DFT results

According to r2SCAN+U, Ba3Fe2Ta6O21 [C2/c] has a hull distance of 17 meV/atom, a ρ of 7.47 g cm⁻³ and a formation energy per atom including spin-orbit coupling of -3.100 eV/atom.

According to r2SCAN, Ca2Pt8Si [Amm2] has a N(E_F) of 0.43 per eV per atom.

At the r2SCAN level, Ga2SeS2 [Imm2] shows a bulk modulus B_0 of 36 GPa.

According to r2SCAN, Pt2Ga2Bi [I4/mmm] has an E_form of -0.45 eV/atom.

At the r2SCAN+rVV10 level, RbBeCrTe3 [Cmcm] shows an abs(m_spin) on Cr (SOC) of 3.28 μB and a net spin magnetic moment including spin–orbit interaction of 3.07 μB per formula unit.

According to r2SCAN, Hf3ZnN [Cmcm] has a d_NN(Hf–N) of 2.24 Å and a d_NN(Hf–Zn) of 2.77 Å.

At the r2SCAN level, In3Sn4Bi [Pmn21] shows a N(E_F) with SOC of 0.46 per eV per atom.

According to r2SCAN, Cu2Au3Zn3 [P-62m] has a real part of the relative permittivity at 633 nm of -10 and an absorptive part ε_2 of the complex permittivity for 633 nm light of 10.

According to r2SCAN+rVV10 shifted to the HSE06 gap, C6H4CuN4O2 [P21/c] has a real part of the refractive index at 589 nm with the electric field 11° off the a axis of 1.73, an index of refraction along b at a wavelength of 589 nm of 1.81 and a refractive index at 589 nm at 13° to the c axis of 2.11.

At the r2SCAN+U level, Na2AgMnF8 [Cmmm] shows an E_form of -2.45 eV/atom.

At the r2SCAN level, TiTa4Nb5 [P4/mmm] shows an average Bader volume per Ti atom of 12.8 Å3, an average Bader volume per Ta atom of 18.9 Å3 and an average Bader volume per Nb atom of 18.2 Å3.

At the r2SCAN level, Sc2GeTe [P63/mmc] shows a magnitude of e²qQ/h at the Ge site of 6.08 MHz, a highest ν_NQR(Ge) of 1.01 MHz, a Te-site V_zz of 0.98 ×10²¹ V/m² and a quadrupole asymmetry parameter for tellurium of 0.00.

According to r2SCAN shifted to the HSE06 gap, KCd4P3 [R-3m] has a calculated absorption threshold measured from the band-gap energy of 0.07 eV, a photon energy at which the direct absorption coefficient reaches 10 μm⁻¹ of 2.08 eV, a direct optical absorption coefficient α at λ = 589 nm of 12 per μm and a photovoltaic efficiency limit of a 0.5 μm film from direct optical transitions of 17.4 %.

According to r2SCAN, Ta4RhSi [P4/mcc] has a Drude plasma energy ħΩ_p of 2.47 eV, an rms Fermi velocity ⟨v_F²⟩^(1/2) of 1.93 ×10⁵ m/s, a ρλ of 17.8 ×10⁻¹⁶ Ω m², a minimum unscreened plasma frequency of 2.27 eV, a maximum plasma frequency of 2.84 eV and a ρλ product along the best axis of 15.6 ×10⁻¹⁶ Ω m².

At the r2SCAN+rVV10 level, ordered Ba2SiTe2.5Se1.5 [P1] shows a hull distance of 7 meV/atom, an E_coh per atom of 4.26 eV/atom, a ρ of 5.13 g cm⁻³ and a formation energy per atom including spin-orbit coupling of -1.455 eV/atom.

At the r2SCAN level, Ti3NbSn2N2 [P3m1] shows a free-carrier plasma energy without interband screening of 5.02 eV, a smallest principal Drude plasma energy ħω_p of 3.29 eV, a first (lowest) plasmon energy of 15.98 eV, a −Re(ε)/Im(ε) at a wavelength of 633 nm of 0.16, a fraction of incident sunlight absorbed by an opaque specimen of 40 % and a fraction of daylight transmitted by a 10-nm-thick film of 27 %.